Calculated properties

Formula, Space group, Case, Theory, Remark, Result
(001)-oriented monoclinic HfO2 after surface hydroxylation (7.6 × 10¹⁴ OH/cm² in bridging sites), -, "Ta atom (in C8H24N4Ta; bonded to 4 N, and to 3 O of the surface) of the adsorbed product of the step O-H* + Ta(NMe2)5 → O-Ta(NMe2)4* + HNMe2, surface concentration Γ = 0.95 nm⁻²", r2SCAN ΔSCF on r2SCAN+rVV10 geometries, not checked against measurements; the product may have lower forms; less sure for a transition metal in a compound, Ta 4f7/2 CLS relative to Ta with 5 N neighbors in gaseous Ta(N(CH3)2)5 1.06 eV; initial-state part of the Ta 4f7/2 shift (relative to Ta bonded to 5 N in gaseous Ta(NMe2)5) 2.05 eV; final-state (screening) part of the Ta 4f7/2 shift (relative to Ta bonded to 5 N in gaseous Ta(NMe2)5) -0.99 eV
"reconstructed, unterminated β-Si3N4(0001) slab", -, "one impact of a neutral 25 eV O atom, incidence: normal, impact parameters: 1.78 Å (N, 0.8 Å deep) and 0.46 Å (Si, 1.9 Å deep), slab temperature: 0 K, depth origin: topmost host atom, positive downward", r2SCAN molecular dynamics, "one trajectory, not a mean", instantaneous projectile kinetic energy (t = 24.7 fs) 5.78 eV; instantaneous projectile kinetic energy (t = 32.2 fs) 6.24 eV; instantaneous projectile kinetic energy (t = 48.3 fs) 4.08 eV; instantaneous projectile kinetic energy (t = 71.8 fs) 1.58 eV; instantaneous projectile kinetic energy (t = 122.4 fs) 1.07 eV; instantaneous projectile kinetic energy (t = 185.6 fs) 0.10 eV
non-crystalline In-Zn oxide of metal composition In:Zn = 1:3, -, "Zn atom (bonded to 4 O; 3.77 Å from the defect) at interstitial H (charge -1; as a hydroxyl; nearest metals Zn at 2.3 Å, Zn at 2.5 Å, Zn at 2.7 Å, In at 2.7 Å and In at 2.7 Å)", LAK on r2SCAN geometries, "such values missed their lab check; a learned potential made the glass; it may ionize in a larger cell; metals trap two of the electrons, and in HSE06 such forms are almost never as stable as charge +1", ⁶⁷Zn quadrupolar coupling constant C_Q 16.1 MHz
ZrSiO4 (zirconium silicate), I4_1/amd, "oxygen vacancy defect, net magnetization 1 μB (q = -1), 0 μB (q = -2), metastable geometry for q = -1", r2SCAN meta-GGA, the spin is unsure; a lower electronic state was found; from an extrapolated curve; such values missed their lab check, energy released on relaxing charge state -2 from the equilibrium geometry of charge state -1 to its own 0.75 eV; mean number of phonons emitted (Huang–Rhys factor) on relaxing in charge state -2 from the charge -1 geometry 19
Si-H bond oxidation by H2O2 in aqueous solution (Si cluster model Si(SiH3)3-H), -, "one-step oxidation, [etchant] = 1 M, 6 extra explicit H2O", LC-ωPBE-D3(BJ)/SMD//B3LYP-D4, this method missed its lab check; the change with temperature is unreliable, log10 of the pseudo-first-order Eyring rate constant per bond in s⁻¹ at 80 °C and 1 mol/L etchant -13.4
adatom of vanadium on free-standing monolayer 2H-MoS2, -, -, HSE06 hybrid DFT, "such sites, shapes and spins missed their lab check", "h_V above the outer atomic plane (q = +1) 1.52 angstrom; Bader charge of V for the defect in charge state +1 1.05 e; total spin moment, charge state 0 5 μB; nearest-neighbour V–S distance in charge state 0 2.30 angstrom; h_V above the outer atomic plane (q = 0) 1.31 angstrom; Bader charge of V for the defect in charge state 0 1.02 e"
gaseous TiCl(NH3), -, name: amminechlorotitanium, binary-encounter-Bethe (BEB) theory on G0W0 levels//ωB97X-D3(BJ), not checked against measurements; a ground state's spin is unsure, ⟨σ_ion v⟩ for Maxwellian electrons at kT_e = 2 eV 2e-15 m³/s; ⟨σ_ion v⟩ for Maxwellian electrons at kT_e = 3 eV 8.7e-15 m³/s; ⟨σ_ion v⟩ for Maxwellian electrons at kT_e = 5 eV 3.4e-14 m³/s; ⟨σ_ion v⟩ for Maxwellian electrons at kT_e = 10 eV 1.2e-13 m³/s
"near-interface V_O, SiO2 on the polar faces of Al0.25Ga0.75N", -, "1.0 Å inside a-SiO2, from interface 1, the metal face (0001) of Al0.25Ga0.75N against SiO2", HSE06 hybrid DFT, one site in one model; a metastable level; includes a wider rearrangement of the stack; this method missed its lab check, "trap energy E_T − E_V for the +2/+1 transition, with respect to the Al0.25Ga0.75N valence band 2.64 eV"
"Al0.75Sc0.25N, layered hexagonal, buckling suppressed by constraint, cation-site dopants Mg (8.33%) and Si (8.33%)", -, "no applied stress, one SQS realization with cell contents Al28Sc12Si4Mg4N48", DFT-LDA, the same calculation in HSE06 missed its lab check, calculated band-gap energy (counting any defect levels) 1.8 eV
cubic SrTiO3 (Pm-3m) with a 6.25% Sn fraction on the Ti sublattice (1.0×10²¹ cm⁻³), -, "neutral dopants in a periodic supercell, undoped r2SCAN lattice parameters, without SOC", HSE06 on r2SCAN geometries, not checked against measurements; forms that distort the whole host were lower, "VBM shift upon doping, with host-core alignment -0.028 eV; valence-band-edge spectral weight after doping 100 %; projection of the VBM state onto Sn 0.0 %; conduction-band shift ΔE_c relative to the undoped crystal, aligned at the host cores 0.065 eV; unfolded spectral weight of the conduction band minimum 76 %; fraction of the conduction band edge state on tin 0.1 %"
zinc blende gallium arsenide, -, "tungsten interstitial, spin state with total moment 1 μB for defect charge +1 and 0 μB for defect charge 0", r2SCAN + one-dimensional multiphonon theory with HSE06 coupling, "from an extrapolated curve; other routes probably dominate; such values missed their lab check badly, and real capture can be far faster", "direct multiphonon-emission cross section for valence-band hole capture at 300 K, q = 0 5.7e-23 cm²"
hydroxylated (0001) slab of wurtzite ZnO (bridging OH: 5.6 nm⁻²), -, "surface O atom (bonded to 2 H and Zn; donating 2 H bonds to O; 0.7 Å above the adsorbate-free surface's top heavy atom) beside intact adsorbed Mo(CO)6, surface concentration Γ = 0.92 nm⁻²", r2SCAN on r2SCAN+rVV10 geometries, the slab has an unscreened polarization field; a bond of the surface opens, "Bader charge on O in the ground state -1.33 e; net Bader charge of the core-ionized oxygen atom, core-hole charge included -1.02 e"
reactant complex (RC) of the protolysis SiH2I2(g) + HN(CH3)2(g) → SiHI2N(CH3)2(g) + H2(g), -, singlet state, ωB97X-D3(BJ), -, scissile Si–H bond distance 1.47 angstrom; Mayer bond order for the silicon–hydrogen bond that undergoes cleavage in the reaction 0.94; scissile H–N bond distance 1.02 angstrom; Mayer bond order for the hydrogen–nitrogen bond that undergoes cleavage in the reaction 0.95; d(Si–N) for the bond formed by the reaction 2.19 angstrom; MBO(Si–N) for the bond formed during the reaction 0.44
amorphous In-Zn oxide (In:Zn = 2:1), -, "O atom (bonded to 2 In and 1 Zn; 3.63 Å from the defect) at an O vacancy holding one H (charge -1; as H on metal; the missing O was bonded to 3 In; nearest metals In at 1.7 Å, In at 2.3 Å, In at 2.5 Å, In at 3.0 Å and In at 3.0 Å)", HSE06 on r2SCAN geometries, "such values missed their lab check; a learned potential made the glass; the structure isn't a minimum in HSE06; it may ionize in a larger cell; metals trap two of the electrons, and in HSE06 such forms are almost never as stable as charge +1", ¹⁷O quadrupole coupling constant (C_Q) 6.10 MHz
AlH3(N(CH3)3) adsorbed on Al/Cu-terminated η2-CuAl(001) (axes b < c < a), -, -, detailed balance with unit sticking on optB88-vdW//rev-vdW-DF2, the same calculation in rev-vdW-DF2 missed its lab check on binding energies, log₁₀ of the desorption rate coefficient in s⁻¹ at 200 °C -4.2; log₁₀ of the desorption rate coefficient in s⁻¹ at 300 °C -0.3; log₁₀ of the desorption rate coefficient in s⁻¹ at 400 °C 2.4
reactant complex (RC) of the protolysis Ta(CH3)3(NH2)Cl(g) + NH3(g) → Ta(CH3)3(NH2)2(g) + HCl(g), -, singlet state, PBE0-D3(BJ)//ωB97X-D3(BJ), not checked against measurements, relative enthalpy ΔH at 298 K (isolated reactants taken as zero) -45.2 kJ/mol
WF6 adsorbed on bare rutile-phase GeO2(110), -, 0.93 intact molecules per nm², rev-vdW-DF2//r2SCAN+rVV10, "not checked against measurements; partly dissociated, with a bond stretched by over 18%; depends on the slab's thickness", adsorption energy E_ads (negative = exothermic) -0.48 eV
gas-phase ligand-exchange reaction SiF4 + BCl3 → SiClF3 + BCl2F, -, -, PW6B95-D3(BJ)//ωB97X-D3(BJ), not checked against measurements, enthalpic barrier at 298 K from infinitely separated reactants along the singlet reaction path 108.7 kJ/mol
reaction Al(CH3CH(CH2)CH3)2(CH3O)* → Al(CH3CH(CH2)CH3)2* + CH3O* on Al-terminated D023-ZrAl3(110), -, -, rev-vdW-DF2, this method missed its lab check, "intrinsic activation energy of the surface step, from the adsorbed reactant 0.72 eV; apparent activation barrier, referenced to the gas-phase reactant -1.48 eV"
yttrium aluminum garnet (YAG), -, "rhodium dopant on an aluminum site, 16a site, CN = 6 (O), d_avg = 1.92 Å", r2SCAN meta-GGA, the spin is unsure, unpaired-electron count n_unp at a net charge of +3 3; unpaired-electron count n_unp at a net charge of +2 2; unpaired-electron count n_unp at a net charge of +1 1; unpaired-electron count n_unp at a net charge of 0 0.0; unpaired-electron count n_unp at a net charge of -1 1; unpaired-electron count n_unp at a net charge of -2 2
reaction Cu(hfac)(vtms)* → Cu(vtms)* + hfac* on Al/Cu-terminated θ-CuAl2(101), -, "hfac: hexafluoroacetylacetonate, vtms: vinyltrimethylsilane, SiC5H12", rev-vdW-DF2, -, length of the breaking Cu-O bond in the transition state 2.63 angstrom; magnitude of the TS imaginary frequency with the slab atoms held fixed 37 1/cm; net Bader charge of the adsorbate at the transition state -1.62 e; E_ZPE(TS) − E_ZPE(IS) 0.00 eV
Cd-doped wurtzite ZnO with Cd on 25% of cation sites, -, "(0001) film, +3% biaxial strain, Zn36Cd12O48 SQS cell, homogeneous polarization switching via the h-BN-like structure", HSE06 on r2SCAN+rVV10 geometries, -, calculated band-gap energy (at the transition state) 2.2 eV
"hexafluorobutadiene adsorbed on Ge(100)-(2×1), with one Cl on each dimer atom", -, 0.78 intact molecules per nm², r2SCAN+rVV10, not checked against measurements, adsorption energy E_ads (negative = exothermic) -0.34 eV
clean Co(0001), -, "C atom (bonded to H and 2 C, and to Co of the surface; one of 2 alike) of intact adsorbed Mo(C6H6)2, surface concentration Γ = 1.19 nm⁻²", PBEsol ΔSCF on r2SCAN+rVV10 geometries, "not checked against measurements; partly dissociated, with a bond stretched by over 18%", "core-level C 1s binding-energy shift (relative to C bonded to H, 2 C and Mo in gaseous Mo(C6H6)2, after adding the adsorbate-free surface's work function) -1.07 eV"
amorphous Ga2O3 (a-Ga2O3), -, "Ga atom (bonded to 4 O at 1.80 to 1.86 Å), quenched, defect-free, sample ID 7", r2SCAN meta-GGA, such values missed their lab check; a learned potential made the glass, ⁷¹Ga quadrupolar coupling constant C_Q -17.6 MHz; EFG tensor asymmetry 0.60
diamond cubic Si, Fd-3m, "Au on Si's site next to Ge on Si's site, net spin 2 μB at charge +1 and 3 μB at charge 0", r2SCAN meta-GGA, the spin is unsure; such values missed their lab check, photoluminescence linewidth at 0 K for recombination of a conduction-band electron with the defect in charge state +1 0.09 eV; emission bandwidth at 0 K for hole capture by a center of charge 0 0.04 eV
non-crystalline Ga-Zn oxide of metal composition Ga:Zn = 1:1, -, "Ga atom (bonded to 4 O; 2.55 Å from the defect) at an O vacancy (charge +2; the missing O was bonded to 2 Ga and 1 Zn; nearest metals Ga at 1.8 Å, Zn at 2.5 Å, Ga at 2.6 Å, Ga at 2.7 Å and Ga at 3.4 Å)", LAK on r2SCAN geometries, such values missed their lab check; a learned potential made the glass; includes a lasting rearrangement of the glass, ⁷¹Ga quadrupolar coupling constant C_Q 20.7 MHz
4H-silicon carbide, -, "pair made of a carbon interstitial and a magnesium dopant on a silicon site, 4H polytype, charge -1, spin 1/2, on the quasi-cubic site of Si, about Cs symmetry, nucleus: Mg with 5 C at 2.05 to 2.22 Å, part of the defect, 2.22 Å from the atom with the most spin", HSE06 hybrid DFT, the isotropic part lacks core polarization, ²⁵Mg isotropic hyperfine coupling constant 0.91 MHz; b(²⁵Mg) = (A∥ − a)/2 0.10 MHz
gaseous Co(NH2)2, -, name: diamidocobalt, binary-encounter-Bethe (BEB) theory on G0W0 levels//ωB97X-D3(BJ), not checked against measurements, ⟨σ_ion v⟩ for Maxwellian electrons at kT_e = 2 eV 4.4e-16 m³/s; ⟨σ_ion v⟩ for Maxwellian electrons at kT_e = 3 eV 2.9e-15 m³/s; ⟨σ_ion v⟩ for Maxwellian electrons at kT_e = 5 eV 1.6e-14 m³/s; ⟨σ_ion v⟩ for Maxwellian electrons at kT_e = 10 eV 7.3e-14 m³/s
Ge vacancy near the interface of pseudomorphic Si0.5Ge0.5 on Si(001), -, "Si0.5Ge0.5 side of interface 1, d = 7.7 Å, NN = 3 Ge + 1 Si", r2SCAN meta-GGA, one site in one model; shallow levels aren't counted; a nearby site is lower; a lower state of another sort isn't counted; the defect moves or rebonds away from this site, "lowest-energy charge state with the Fermi level at the Si0.5Ge0.5 valence band edge 0.00 e; q(E_F = E_CBM), Si0.5Ge0.5 -2 e"
bare Ta(110), -, "C atom (in C8H13Pt; bonded to 3 H and Pt, and to 2 Ta of the surface) of reacted Pt(MeCp)Me3 (split into C8H13Pt (on Ta) and CH3 (on Ta)), coverage 0.81 per nm²", r2SCAN on r2SCAN+rVV10 geometries, other products may be lower, "Bader charge on C in the ground state -0.47 e; net Bader charge of the core-ionized carbon atom, core-hole charge included -1.19 e; gain in QTAIM electron population of the adsorbate due to the core hole (exaggerates the charge transfer) 0.73"
TiN (titanium nitride), Fm-3m, "open step along [11-2] on the N-terminated (111) surface, no reconstruction, monolayer-high", LDA on rescaled PBEsol geometries, the same calculation in r2SCAN+rVV10 missed its lab check; may include a rearrangement that the flat terrace's cell can't make; the unreconstructed terrace may be unstable against steps, isolated-step energy per unit length (extrapolated from terrace widths of 4.5 to 13.4 Å) -400.4 meV/Å